Calculated properties

Zn substituting for Si (site 2 of 2) in SiO2 [Ibam] (1 in 12) was studied in HSE06 hybrid DFT, where its calculated maximum gap around the Fermi energy equals 5.028 eV, its calculated E_LUMO − E_HOMO equals 1.588 eV, its net spin magnetisation per cell equals 2 μB and its largest local spin magnetic moment μ_spin equals 0.667 μB. In the lab, undoped SiO2 (phase not stated) shows a band gap of 8.8 eV.
monoclinic LuHOSe (100) [P21/m] (film thickness 10.1 Å) was studied in HSE06 hybrid DFT, where its calculated band-gap energy equals 3.33 eV.
monoclinic CaAgGe2 (010) [P21/m] (film thickness 6.4 Å) was studied in HISS, where its density of states within about 0.2 eV of the Fermi energy equals 0.221 states/eV per atom.
Within r2SCAN meta-GGA, monoclinic Ag2CuIn4 [C2/m] is found to have a minimum interatomic distance of 2.643 Å.
Within r2SCAN+SOC, monoclinic Sr3In4Ga2 (010) [C2/m] (film thickness 4.9 Å) is found to have a calculated band-gap energy of 0.00 eV.
MnAu6Ag2 [C2/m] was studied in DFT (PBEsol), where its density of states within about 0.4 eV of the Fermi energy equals 0.314 states/eV per atom, its spin polarization near the Fermi level equals -10.73 % and its largest local spin magnetic moment μ_spin equals 4.073 μB.
Within MACE-MPA-0 (machine-learned potential), LaPd4Sn6 [I-42m] is found to have a shear modulus (VRH average) of 18.53 GPa, an aggregate Young's modulus Y (VRH) of 51.16 GPa, a stiffness matrix element C11 of 102.6 GPa, a stiffness matrix element C12 of 55.83 GPa, a stiffness matrix element C13 of 51.22 GPa and a stiffness matrix element C33 of 121.1 GPa.
Within r2SCAN+SOC, Pb_In in tetragonal Ca2Zn2In [P4/mbm] (1 out of 6) (remark: doubtful: it includes the strain energy of another functional's geometry) is found to have a substitution energy of -0.09 eV.
The (110) surface of Si2GeSn [Fmm2] (13.0 Å film, hydrogen-capped) was studied in DFT (PBEsol), where its conduction band minimum below the vacuum level equals 3.99 eV.
monoclinic Li3Nb2VCo3Al3 [Cc] was studied in DFT (PBEsol), where its ΔE_f equals -0.19 eV/atom.
Ni_Co (8-fold site) in tetragonal FeCo3Al2 [P4/mmm] (1 out of 12) was studied in r2SCAN meta-GGA (remark: doubtful: the cells may be in different spin or electronic states, so their differences needn't come from the stated change), where its density of states within about 0.4 eV of the Fermi energy equals 0.280 states/eV per atom, its spin polarization near the Fermi level equals 27.89 % and its net spin magnetisation per cell equals 21.89 μB.
Within HSE12s, Nb2Pt9Au [P4/mmm] is found to have a density of states within about 0.4 eV of the Fermi energy of 0.325 states/eV per atom.
A neutral Te vacancy (site 3 of 5) in Hf3Sn2Se5Te5 [P1] (30-atom cell, from the pure elements) was studied in r2SCAN+D3(BJ), where its E_f equals 2.44 eV.
A 2D sheet of monoclinic USb2O6 [C2/m] (1 layer thick) was studied in TASK, where its ionization potential (IP) equals 6.59 eV.
rhombohedral Mg2ScSbO6 [R3] was studied in SCAN, where its calculated maximum gap around the Fermi energy equals 4.494 eV and its calculated E_LUMO − E_HOMO equals 4.494 eV.
Within HSE06 hybrid DFT, neutral V_Zr (next to 3 C and 3 N) in rhombohedral Zr3NbC2N2 [R-3m] (32-atom host supercell, chemical potentials taken from the elemental phases) (remark: doubtful: it includes the strain energy of another functional's geometry) is found to have an E_f of 4.97 eV.
Ba_La in tetragonal La4AgGa [P4/mcc] (1 out of 16) was studied in DFT (PBEsol), where its density of states within about 0.4 eV of the Fermi energy equals 1.232 states/eV per atom.
tetragonal ScNiCu (110) [I4mm] (film thickness 11.3 Å) was studied in HLE17, where its calculated band-gap energy equals 0.00 eV.
Nb6TaMo [Cmcm] was studied in DFT (PBEsol), where its mean atomic volume equals 17.2 Å^3/atom.
Within r2SCAN+D3(BJ), Ge_As in tetragonal Ga4NPAs2 [P-4m2] (1 out of 8) is found to have a calculated E_LUMO − E_HOMO of 0.000 eV.
S_Se (2-fold site) in a sheet of GaSe2 (1 out of 48) was studied in r2SCAN meta-GGA, where its ionization potential (IP) equals 4.91 eV.
Within MACE-MPA-0 (machine-learned potential), Ge_Al in rhombohedral ScIn2AlN4 [R3m] (1 out of 4) is found to have a substitution energy of 3.31 eV.
Within DFT (PBEsol), monoclinic AgCuNiSn (010) [P21/m] (film thickness 8.6 Å) is found to have a workfunction of 4.65 eV.
rhombohedral ScYAsSb [R3m] was studied in r2SCAN meta-GGA, where its density of states within about 0.4 eV of the Fermi energy equals 0.144 states/eV per atom.
monoclinic Sc2Cr2CSi2 [C2/m] was studied in HSE06 hybrid DFT, where its calculated band-gap energy equals 0.00 eV.
monoclinic TlInF3 [C2/m] was studied in r2SCAN+SOC (remark: doubtful: it includes the strain energy of another functional's geometry), where its ΔE_f equals -2.26 eV/atom.
Ga_Au in cubic Ni3AuC [Pm-3m] (1 out of 8) was studied in r2SCAN meta-GGA (remark: doubtful), where its net spin magnetisation per cell equals 3.501 μB.
Within DFT-LDA, tetragonal Y5CuGa4 (101) [P4/mmm] (film thickness 13.7 Å) (remark: doubtful: it includes the strain energy of another functional's geometry) is found to have a surface energy σ of 1.48 J/m2.
tetragonal Y5CuTe4 (110) [I4/m] (film thickness 20.1 Å) was studied in r2SCAN+SOC (remark: doubtful: it includes the strain energy of another functional's geometry), where its surface energy σ equals 0.57 J/m2.
monoclinic AgZnInSe3 (010) [Cm] (film thickness 8.3 Å) was studied in HSE06 hybrid DFT, where its surface energy σ equals 0.28 J/m2.
Neutral C_i in orthorhombic AgCu9 [Cmmm] (supercell of 50 atoms) was studied in r2SCAN meta-GGA, where its density of states within about 0.4 eV of the Fermi energy equals 0.281 states/eV per atom.
cubic ZrRuFeSn [F-43m] was studied in r2SCAN+rVV10 (remark: doubtful: it includes the strain energy of another functional's geometry), where its ΔE_f equals -0.35 eV/atom.